| Crystal | Space group | System | Theory | Remark | Result |
|---|---|---|---|---|---|
| Ga-Zn-O in the amorphous phase (Ga:Zn at. ratio 2:1) | - | O atom (bonded to 2 Ga and 1 Zn; 3.08 Å from the defect) at interstitial H (charge +1; as a hydroxyl; nearest metals Ga at 2.5 Å, Zn at 2.6 Å, Ga at 3.2 Å, Zn at 3.3 Å and Ga at 3.3 Å) | HSE06 on r²SCAN geometries | such values missed their lab check; a learned potential made the glass; includes a lasting rearrangement of the glass | ¹⁷O C_Q 6.11 MHz |
| m-HfO2 | - | Fe interstitial, net spin 2 μB at charge 0 and 1 μB at charge -1 | HSE06 + one-dimensional multiphonon theory | such values missed their lab check badly, and real capture can be far faster | electron trapping cross-section at 300 K, direct multiphonon mechanism, trap charge 0 before capture 1.6e-16 cm²; electron trapping cross-section at 150 K, direct multiphonon mechanism, trap charge 0 before capture 1.4e-16 cm²; electron trapping cross-section at 450 K, direct multiphonon mechanism, trap charge 0 before capture 1.6e-16 cm²; electron trapping coefficient at 300 K via direct multiphonon emission, trap charge state 0 prior to capture 1.5e-09 cm³/s; activation energy of the electron capture cross-section near 300 K, charge state 0 0.00 eV |
| h-BN | No. 194 | N on the B site, net spin 1 μB at charge +1 and 0 μB at charge 0 | HSE06 + one-dimensional multiphonon theory | such values missed their lab check badly, and real capture can be far faster | direct nonradiative multiphonon hole capture cross section at T = 300 K, initial charge state 0 4.1e-19 cm²; direct nonradiative multiphonon hole capture cross section at T = 150 K, initial charge state 0 4.7e-19 cm²; direct nonradiative multiphonon hole capture cross section at T = 450 K, initial charge state 0 4.6e-19 cm²; direct multiphonon hole capture coefficient at 300 K for the defect in charge state 0 3.1e-12 cm³/s; apparent activation energy E_σ for hole capture at charge 0, from the cross-section near 300 K 0.00 eV |
| AlN | - | Ca-Si pair (Ca_Al–Si_Al), charge +1, spin 1/2, about C1 symmetry, nucleus: Al with 4 N at 1.86 to 1.90 Å, 1.9 Å from the atom with the most spin, the lower in isotropic coupling's size of 2 such | DD-PBE0 on HSE06 geometries | the isotropic part lacks core polarization | isotropic component of the aluminum-27 hyperfine interaction -27.1 MHz; ²⁷Al anisotropic hyperfine constant b (A∥ = a + 2b) 0.81 MHz |
| bare amorphous Al2O3 | - | surface Al atom (bonded to 5 O, and to F of the adsorbate; 0.9 Å below the adsorbate-free surface's top heavy atom) beside reacted WF6 (split into F5W (on Al and O) and F (on Al)), coverage 0.90 per nm² | PBEsol ΔSCF on r²SCAN+rVV10 geometries | its lab check passed, but had no case like this; one small patch, and a learned potential made the glass; its calibration, in a metal, may not carry over; other products may be lower | Al 2p3/2 core-level binding energy (CLBE, from the surface's pre-adsorption vacuum level, aligned to one measured peak) 80.54 eV |
| amorphous As2Se3 | - | one HF molecule, at one cell's lowest site, centred 2.72 Å from the nearest atom of the undisturbed glass, closest contact H to Se 2.17 Å | PBE0-D3(BJ) on r²SCAN+rVV10 geometries | not checked against measurements; a learned potential made the glass | ΔE_sol (free gas → dissolved state, negative if exothermic) -0.45 eV |
| W | No. 229 | Ta randomly substituted for W, 25.0 per 100 lattice sites | r²SCAN on PBEsol geometries | - | density of states at the Fermi level 0.33 states/(eV atom) |
| a bilayer of GaSe-type GaInS2 (S-Ga-In-S from the bottom) on PtSe2 sliding from AbC AccA to AbC BaaB stacking | - | sites lettered from the bottom, anions in capitals, strained to a common lattice | r²SCAN+rVV10 | not checked against measurements | unit cell length a 3.698 Å; ε_biax(PtSe2 layer) 0.30 %; biaxial strain of the GaSe-type GaInS2 (S-Ga-In-S from the bottom) layer -0.31 %; magnitude of the electrostatic potential step across a lone GaSe-type GaInS2 layer on this lattice 0.418 V; change in the potential step ΔV = V(vacuum above) − V(vacuum below) -81.4 mV; switchable P_2D (half the absolute change in vertical dipole per area) 0.360 pC/m |
| Si vacancy with added 3 H near the interface of SiO2 on the polar faces of 4H-SiC | - | 0.7 Å into the 4H-SiC from interface 1, the Si face, (0001), of 4H-SiC against SiO2 | DFT (r2SCAN) | one site in one model; the defect moves or rebonds away from this site; includes a wider rearrangement of the stack; not checked against measurements | binding energy (positive if bound) relative to 3 separate atoms of interstitial H 7.0 Å into the 4H-SiC (Fermi level at the VBM of 4H-SiC) 5.21 eV; binding energy (positive if bound) relative to 3 separate atoms of interstitial H 7.0 Å into the 4H-SiC (Fermi level at mid-gap of 4H-SiC) 11.07 eV |
| stibnite (S3Sb2) | - | substitutional Br impurity at the S site, on the 4c site with 3 Sb neighbours at a mean 2.75 Å | hybrid DFT (HSE06) | this method missed its lab check | ε(+/-) − E_v 1.48 eV; E_c − ε(+/-) 0.36 eV |
| Cu | No. 225 | atomic iodine adsorbed on the (111) surface, unreconstructed, with the A step (close-packed, with a square microfacet), on the vicinal (557) surface with terraces 12.4 Å wide, one I per 7.6 Å of step, with I at the step, in an hcp hollow, bonded to 2 Cu of the step's edge and 1 Cu of the terrace | DFT (PBEsol) | - | vertical distance above the unrelaxed step edge 2.07 Å; lateral offset from the unrelaxed step edge toward the lower terrace -0.47 Å; nearest I–Cu separation 2.56 Å |
| *RuH2 → *RuH + *H on the Al/Ru-terminated RuAl(110) facet | - | - | r²SCAN+rVV10//rev-vdW-DF2 | the same calculation in rev-vdW-DF2 missed its lab check; the energy of spin polarization is rev-vdW-DF2's; the slab's lower magnetic state isn't used | activation energy from the adsorbed reactant 0.22 eV |